Within LAK, rhombohedral Ni3C (structure optimized with r2SCAN) is found to have a ⟨vF⟩ of 2.95 ×10⁵ m/s.
LaCoSi3 (space group I4mm) (structure optimized with r2SCAN) was studied in r2SCAN + Boltzmann transport with a constant mean free path (remark: this method missed its lab check; the bands' parts of the mean Hall coefficient nearly cancel, so unequal scattering could change even its sign), where its initial slope dρ_H/dB of the ordinary Hall resistivity for B ∥ a at 295 K (negative if electron-like) equals 0.791 ×10⁻¹⁰ m³/C, its low-field ordinary Hall coeff. (295 K, B ∥ c, n-type negative) equals 0.697 ×10⁻¹⁰ m³/C and its direction-averaged ordinary low-field Hall coefficient RH at 295 K (negative for electrons) equals 0.760 ×10⁻¹⁰ m³/C.
One impact of a neutral 25 eV Cl atom on bare Ru(0001) surface (arriving at 90° to the surface plane, directed at a point 0.1 Å from the highest ruthenium atom, line of approach 0.10 Å from top Ru and 1.48 Å from Ru 2.0 Å down from the top, target at 0 K, depths beneath the host's outermost atom, negative toward the vacuum) was studied in r2SCAN molecular dynamics (remark: one trajectory, not a mean), where its potential energy gained by the system at time 38.6 fs equals 7.81 eV, its potential energy gained by the system at time 81.4 fs equals 13.25 eV and its potential energy gained by the system at time 123.4 fs equals 14.87 eV.
Within HSE06-D3(BJ)//r2SCAN+rVV10, the reaction SiH2* → SiH* + H* (decomposition of an adsorbed fragment; the group's H moves to a surface Si atom that is two bonds from its site) bridging the two atoms of one dimer (Si and Si) on otherwise bare Si(001)-(2×1) strained −1.5% in plane (periodic surface cell, 2.29 nm²) (remark: r2SCAN+rVV10 missed its lab check on barriers; the path was followed in a higher electronic state) is found to have a reaction barrier of 1.19 eV and a reverse activation energy of 1.03 eV.
A Si atom (in C5H13O2Si; bonded to 2 O and C, and to 2 O of the surface) of the adsorbed product of the step O-H* + Si(nPr)(OMe)3 → O-Si(nPr)(OMe)2* + MeOH on HfO2(-111) (monoclinic, hydroxylated, 2.3 terminal OH nm⁻² + 2.3 bridging OH nm⁻²) (adsorbed at a surface density of 0.76 × 10¹⁴ per cm²) was studied in HSE06 ΔSCF on r2SCAN+rVV10 geometries (remark: not checked against measurements; the product may have lower forms), where its core-level Si 2p3/2 binding-energy shift (relative to Si bonded to 3 O and C in gaseous Si(nPr)(OMe)3) equals -0.32 eV.
The reaction HfCl4 → HfCl3* + Cl* at a full inhibitor layer of aniline (bound by aniline → C6H6N* + ½ H2; 2.6 per nm²), less one molecule per cell, on bare Mo(110) (1.54 nm² cell) was studied in r2SCAN+rVV10, where its Bader charge on the reacting Hf atom in the transition state equals 1.91 e and its Bader charge on the reacting Cl atom in the transition state equals -0.67 e.
Within r2SCAN meta-GGA, Sc on Al's site in B2 NiAl (space group Pm-3m) (remark: not checked against measurements) is found to have a relaxation volume of 7.4 Å^3, a dE_f/dε for biaxial strain in the (001) plane, tension positive of -59 meV/% and a strain coefficient of the formation energy for uniaxial stress along [100], tension positive of -18 meV/%.
the reaction 1/3 [CuI]3(g) → Cu(s) + 1/2 I2(g) was studied in ωB97M-V with measured sublimation enthalpies (remark: this method missed its lab check), where its heat of reaction at 298 K (ΔH) equals 0.39 eV.
the reaction HN(CH3)2* → N(CH3)2* + H* on Rh(111) was studied in harmonic transition-state theory on RPBE//rev-vdW-DF2, where its log10 kf(200 °C) in s⁻¹ equals 2.4, its log10 kf(300 °C) in s⁻¹ equals 4.3, its log10 kf(400 °C) in s⁻¹ equals 5.8, its log10(k_rev/s⁻¹) at 300 °C, per site at unit coverages equals 6.4 and its log10 of the fraction of gas-phase collisions with the surface that lead to reaction at 300 °C equals -9.7.
the N_O defect in melt-quenched amorphous InGaZnO4 (quench rate: 270 K/ps) (averaged over sites) was studied in HISS (remark: a learned potential made the glass; not checked against measurements, and a related check on crystals missed; the sites that gave a value needn't be typical), where its incorporation energy of ½N2 into the O vacancy (initial charge 0, final charge -1, Fermi energy at the CBM, negative if exothermic) equals -0.48 eV and its incorporation energy of ½N2 into the O vacancy (initial charge +2, final charge -1, Fermi energy at the CBM, negative if exothermic) equals -1.20 eV.
An O atom (neighbours Ga at 1.87 Å (which has 5 O), Zn at 1.94 Å (4 O), Zn at 2.02 Å (5 O), Zn at 2.33 Å (5 O); 2.52 Å from the defect) at interstitial H (charge 0; as H on metal; nearest metals Zn at 1.8 Å, Zn at 1.8 Å, Zn at 2.1 Å, Zn at 2.4 Å and Ga at 3.0 Å) in a-In–Ga–Zn–O with cation ratio In:Ga:Zn = 1:3:6 was studied in LAK on r2SCAN geometries (remark: a learned potential made the glass; the structure isn't a minimum in HSE06; this form is never the stable one in HSE06), where its spin-up minus spin-down s-electron count in the atomic PAW sphere equals 0.002 electrons and its np↑ − np↓ within the atomic PAW sphere equals 0.087 electrons.
Within r2SCAN+rVV10, a single chlorine atom on a pristine suspended single-layer 1H-WS2 membrane (where the atom lands) (remark: within the noise) is found to have a 2nd highest guest harmonic frequency in the rigid-sheet approximation of 36 cm⁻¹ and a harmonic wavenumber ν̃ of the 3rd highest guest mode (rigid sheet) of 28 cm⁻¹.
Within ωB97M-V/C-PCM//B3LYP-D4, ethylenediamine-assisted hydrolysis of the Si–O bond in SiF3-OSi(OH)3 (SiO2 cluster model) in aqueous solution (with 3 extra explicit water molecules and 1 M etchant, via an associative route) (remark: this method missed its lab check) is found to have a Gibbs free energy of activation ΔG‡ at 25 °C for the greatest climb from the reactants or any previously reached minimum of 41.7 kJ/mol and a common logarithm of the transition-state theory (TST) rate per bond per second in 1 molar etchant at 25 °C of 5.5.
an isolated Al2O3(-201) slab of 6 cation layers built from the θ phase (C2/m) (Miller indices referred to a 11.8 × 2.9 × 5.6 Å cell, clean surface) was studied in r2SCAN+rVV10 (remark: not checked against measurements), where its ECoN in cation layer 1 from the surface (mean of both sides) equals 4.5, its ECoN in cation layer 2 from the surface (mean of both sides) equals 4.7 and its ECoN in cation layer 3 from the surface (mean of both sides) equals 4.9.
Within DFT-LDA, wurtzite Al0.67Sc0.33N with B on 8.33% of the cation sites ((0001) film at -2% biaxial strain, one quasi-random Al28Sc16B4N48 cell, single domain) (remark: not checked against measurements) is found to have an elastic constant C11 of 306 GPa, an elastic constant C12 of 167 GPa, an elastic constant C13 of 130 GPa, an elastic constant C33 of 207 GPa and an elastic constant C44 of 81 GPa.
Ni(CH2CCH2)Cp adsorbed on Si-terminated NiSi2(111) was studied in RPBE//rev-vdW-DF2 (remark: the same calculation in rev-vdW-DF2 missed its lab check), where its energy of formation from Ni(s), CH4(g) and H2(g) equals 10.25 eV.
The etch step (*O)2SiF2 + FNO(g) → (*O)SiF3 + *ONO (FNO breaking the Si-O back bond) on hydroxylated α-quartz SiO2(0001) (9.7 geminal silanols/nm²) (supercell cross-section 1.44 nm²) was studied in transition-state theory on r2SCAN+rVV10 (remark: this method missed its lab check on barriers; a lower path may exist), where its log10 reaction rate (s⁻¹ per free site, from gas, 1 Torr, 25 °C) equals -8.7, its log10 reaction rate (s⁻¹ per free site, from gas, 1 Torr, 250 °C) equals -4.8, its log10 reaction rate (s⁻¹ per free site, from gas, 1 Torr, 600 °C) equals -2.6, its log10 of the elementary-step rate constant in s⁻¹ from the adsorbed state at T = 25 °C equals -5.0, its log10 of the elementary-step rate constant in s⁻¹ from the adsorbed state at T = 250 °C equals 1.8 and its log10 of the elementary-step rate constant in s⁻¹ from the adsorbed state at T = 600 °C equals 5.4.
the gas-phase dissociation GaMe2Et⁺ → GaMe2 + C2H5⁺ was studied in ωB97M-V//ωB97X-D3(BJ) (remark: not checked against measurements), where its E_diss at 0 K equals 2.90 eV.
Within scalar-relativistic r2SCAN, the isolated neutral Ge–Re diatomic system (ΔE = E_pair − ΣE_atom, lowest electronic state identified) (remark: not checked against measurements) is found to have a two-body interaction energy at 0.8 Å separation of 475.1 eV and a two-body interaction energy at 0.9 Å separation of 288.3 eV.
Within B3LYP-D4/C-PCM, the aqueous cleavage of the Ge-F bond of Ge(OH)3-F by H3PO4 (3 further explicit waters, etchant at 1 mol/L, associative path) (remark: this method missed its lab check) is found to have a free energy difference at 25 °C between the two points that fix the ωB97M-V barrier (upper minus lower) of 24.4 kJ/mol.
Within RPBE//rev-vdW-DF2, the reaction CH3N(C)CH2CHNC* → CH3N(C)CH2CH* + CN* on Al/Co-terminated CoAl(110) (remark: not checked against measurements; the program warned about an electronic state) is found to have a ΔE_rxn (species adsorbed separately) of -0.14 eV.
Within HSE06 hybrid DFT, defect complex of an oxygen vacancy and an added hydrogen atom near the a-HfO2/a-InGa3Zn2O8 heterointerface (a-InGa3Zn2O8 side of interface 2, d = 0.7 Å) (remark: one site in one model; one charge is only metastable; the glass itself may hold the carrier; the passivant doesn't stay bonded at the defect; a nearby site is lower; a lower state of another sort isn't counted; includes a wider rearrangement of the stack; its depth differs with its charge; this method missed its lab check) is found to have a (+3/+1) charge transition level above the VBM of amorphous InGa3Zn2O8 of 2.93 eV.
A Ni interstitial (Ni_i) in fluorite CaF2 was studied in r2SCAN meta-GGA, where its QTAIM charge of the Ni atom with the defect in the +3 charge state equals 1.69 e, its QTAIM charge of the Ni atom with the defect in the +2 charge state equals 1.40 e, its QTAIM charge of the Ni atom with the defect in the +1 charge state equals 0.79 e, its QTAIM charge of the Ni atom with the defect in the 0 charge state equals 0.16 e and its QTAIM charge of the Ni atom with the defect in the -2 charge state equals -0.95 e.
the gas-phase reaction MoOCl3 → MoOCl2 + Cl was studied in a collision-limit estimate on ωB97M-V//PBE0-D3(BJ) (remark: not checked against measurements), where its log10 of an upper bound on the high-pressure rate constant in s⁻¹ at 200 °C equals -18.1, its log10 of an upper bound on the high-pressure rate constant in s⁻¹ at 300 °C equals -12.1 and its log10 of an upper bound on the high-pressure rate constant in s⁻¹ at 400 °C equals -7.8.
A H interstitial adjacent to Be incorporated on the In sublattice (H_i–Be_In) in cubic InP (space group F-43m) (charge 0, C3v symmetry, local vibrational mode: the 3rd highest of 7 found about its light atoms, a bend or wag of H across its bond to P, 2-fold degenerate) was studied in r2SCAN meta-GGA (remark: further local modes may be missing), where its harmonic frequency ω equals 500 cm⁻¹ and its harmonic frequency calculated in the 64-atom host supercell with one k-point equals 502 cm⁻¹.
Within ωB97M-V without VV10//ωB97X-D3(BJ), gaseous Ru(cod)(CO)2 (name: dicarbonyl(1,5-cyclooctadiene)ruthenium) is found to have a total dipole moment of 3.46 D.
the rock-salt TiN(001) / C11b MoSi2(110) junction (stacking from bottom to top, 12:6 coincidence cell, strain ≤ 2%, close-packed rows rotated by 3° from one crystal to the next) was studied in r2SCAN meta-GGA (remark: an idealized interface), where its interlayer spacing (between the lower TiN and the upper MoSi2) equals 2.56 Å, its smallest nearest-neighbour N–Si separation between the lower TiN and upper MoSi2 crystals equals 2.69 Å, its smallest nearest-neighbour N–Mo separation between the lower TiN and upper MoSi2 crystals equals 2.42 Å, its smallest nearest-neighbour Ti–Si separation between the lower TiN and upper MoSi2 crystals equals 2.66 Å and its smallest nearest-neighbour Ti–Mo separation between the lower TiN and upper MoSi2 crystals equals 2.79 Å.
Within r2SCAN meta-GGA, Zr5ZnSb3 (space group P63/mcm) (r2SCAN structure) is found to have a specific Sharvin conductance, (0001) plane of 0.270 ×10¹⁵ S/m², a specific Sharvin conductance, (10-10) plane of 0.245 ×10¹⁵ S/m², a specific Sharvin conductance, (11-20) plane of 0.247 ×10¹⁵ S/m² and a specific Sharvin conductance, (10-11) plane of 0.278 ×10¹⁵ S/m².
Within r2SCAN-D4//ωB97X-D3(BJ), the gas-phase reaction Ru(C2H5)Cp(CO)2 + SiH(OSiH3)3 → RuHCp(CO)2 + Si(OSiH3)3(CH2CH3) (second reactant: a molecular model of a hydride; surface modeled: silica) (remark: not checked against measurements) is found to have a ΔHr(T = 298 K) of -79.1 kJ/mol.
Within PBE0-D3(BJ)//ωB97X-D3(BJ), the gas-phase dissociative electron attachment e⁻ + GaH2(OiPr) → GaH(OiPr)⁻ + H (remark: not checked against measurements) is found to have a thermochemical threshold at 0 K of 1.72 eV.
the isolated neutral Tc–Os diatomic system (ΔE = E_pair − ΣE_atom, lowest electronic state identified) was studied in scalar-relativistic Hartree-Fock (remark: not checked against measurements), where its two-body interaction energy at 0.35 Å separation equals 10882.1 eV, its two-body interaction energy at 0.4 Å separation equals 7457.5 eV, its two-body interaction energy at 0.45 Å separation equals 5186.7 eV, its two-body interaction energy at 0.5 Å separation equals 3660.9 eV, its two-body interaction energy at 0.6 Å separation equals 1967.0 eV and its two-body interaction energy at 0.7 Å separation equals 1129.9 eV.
Within CCSD(T)//ωB97X-D3(BJ), the gas-phase formation of TiBr3Cl and HBr from TiBr4 and HCl by protonolysis (remark: the same calculation in ωB97M-V missed its lab check on activation energies; its basis overbinds saddles with such heavy atoms, so the barrier is probably too low) is found to have a H(TS) − H(separated reactants) at 298 K on the singlet (S = 0) surface of 60.3 kJ/mol.